Q: What does r2SCAN meta-GGA give for AgZnGaS3 (Cm, No. 8)?
A: The rms displacement along one axis at 298 K (Ag) is 0.157 Å, the rms displacement along one axis at 298 K (Zn) is 0.115 Å, the rms displacement along one axis at 298 K (Ga) is 0.100 Å and the rms displacement along one axis at 298 K (S) is 0.104 Å.

Q: What does r2SCAN meta-GGA give for BaIr2B2 (I4/mmm, No. 139)?
A: The field gradient Vzz (Ir) is 33.6 ×10²¹ V/m² and the field gradient's asymmetry (Ir) is 0.00.

Task: estimate the r2SCAN+rVV10 with HSE06 band edges result for a niobium atom occupying a tellurium lattice site in Tl2TeO3 (P21/c, No. 14).
Answer: zero phonon line (electron capture at charge 0) 1.57 eV, relaxation energy (electron capture at charge 0) 0.67 eV, mean phonon energy (electron capture at charge 0) 50 meV, classical barrier to nonradiative capture (electron capture at charge 0) 0.31 eV, emission peak if radiative (electron capture at charge 0) 0.91 eV and emission width at 300 K (electron capture at charge 0) 0.50 eV

Q: What does r2SCAN+SOC give for NiPt2Cu2 (C2/m, No. 12)?
A: The magnetic anisotropy constant is 1.35 MJ/m³, the magnetic anisotropy energy is 0.55 meV per magnetic atom, the magnetic anisotropy field is 16 T and the bound on the energy product is 9 kJ/m³.

Q: What does r2SCAN+U give for TiV3O8 (P1, No. 1)?
A: The rms displacement along one axis at 298 K (Ti) is 0.061 Å, the rms displacement along one axis at 298 K (V) is 0.061 Å and the rms displacement along one axis at 298 K (O) is 0.082 Å.

Q: What does r2SCAN meta-GGA give for Pd2Ag3Au (Cmmm, No. 65)?
A: The quadrupole coupling size (Au) is 119 MHz and the highest NQR line (Au) is 59.4 MHz.

Task: estimate the r2SCAN with HSE06 band edges result for a tungsten atom occupying an antimony lattice site in Ba2DySbO6 (Fm-3m, No. 225) (growth conditions giving the lowest defect formation energy) (remark: further charges may be stable).
Answer: formation energy with Fermi level in mid gap -0.73 eV

Q: What does r2SCAN+SOC give for V3Au2 (I4/mmm, No. 139)?
A: The orbital moments (spins along [1 −1 0], Au) is 0.001 μB and the orbital moments (spins along [110], Au) is 0.006 μB.

Task: estimate the r2SCAN+SOC result for Ba4Bi2N (I4/mmm, No. 139).
Answer: orbital moments (spins along c, N) -0.021 μB and orbital moments (spins along a, N) -0.005 μB

Task: estimate the r2SCAN+SOC result for VFePdPt (I-4m2).
Answer: orbital moments (spins along a, Pd) 0.005 μB and orbital moments (spins along a, Pt) 0.091 μB

Q: What does r2SCAN+rVV10 with HSE06 band edges give for a film of In (101) on lithium niobate-type LiTaO3 (11−20)?
A: The electron barrier is 1.00 eV.

Task: estimate the r2SCAN meta-GGA result for the 193Ir Mössbauer spectrum of Ca2SnIrO6 (P21/c).
Answer: quadrupole splitting (Ir) -4.73 mm/s, field gradient Vzz (Ir) -28.9 ×10²¹ V/m² and field gradient's asymmetry (Ir) 0.61